Computed values

YPtIn in P-62m
functional: the bands' velocities (r2SCAN, with PBEsol's spin-orbit correction)
plasma energy in r2SCAN, with any correction for spin-orbit coupling: 3.45 eV

Pd5CdSb in P4/mmm
functional: the bands' velocities (r2SCAN, with PBEsol's spin-orbit correction)
plasma energy in r2SCAN, with any correction for spin-orbit coupling: 5.05 eV

hafnium nitride Hf6N in #162
functional: the bands' velocities (r2SCAN, with PBEsol's spin-orbit correction)
plasma energy in r2SCAN, with any correction for spin-orbit coupling: 2.32 eV

Y2Hf2N3 in R-3m, spin-orbit: if heavy
functional: the bands' velocities (r2SCAN, with PBEsol's spin-orbit correction)
plasma energy in r2SCAN, with any correction for spin-orbit coupling: 2.99 eV

hcp Hf in P63/mmc
functional: the bands' velocities (r2SCAN, with PBEsol's spin-orbit correction)
plasma energy in r2SCAN, with any correction for spin-orbit coupling: 4.10 eV

rock-salt ScSb in Fm-3m
functional: the bands' velocities (r2SCAN, with PBEsol's spin-orbit correction)
plasma energy in r2SCAN, with any correction for spin-orbit coupling: 2.58 eV

Ba-Pd-Sn compound Ba2PdSn6 in #164
functional: the bands' velocities (r2SCAN, with PBEsol's spin-orbit correction)
plasma energy in r2SCAN, with any correction for spin-orbit coupling: 3.68 eV

Zr2SbO2 in #139
functional: the bands' velocities (r2SCAN, with PBEsol's spin-orbit correction)
plasma energy in r2SCAN, with any correction for spin-orbit coupling: 2.89 eV

niobium telluride NbTe3 in #63
functional: the bands' velocities (r2SCAN, with PBEsol's spin-orbit correction)
plasma energy in r2SCAN, with any correction for spin-orbit coupling: 2.83 eV

zirconium tantalum boride ZrTa2B4 in #71
functional: the bands' velocities (r2SCAN, with PBEsol's spin-orbit correction)
plasma energy in r2SCAN, with any correction for spin-orbit coupling: 3.59 eV

Y3GePo2 in P-3m1
functional: the bands' velocities (r2SCAN, with PBEsol's spin-orbit correction)
plasma energy in r2SCAN, with any correction for spin-orbit coupling: 3.52 eV

HfZrN2 in R-3m
functional: the bands' velocities (r2SCAN, with PBEsol's spin-orbit correction)
plasma energy in r2SCAN, with any correction for spin-orbit coupling: 7.79 eV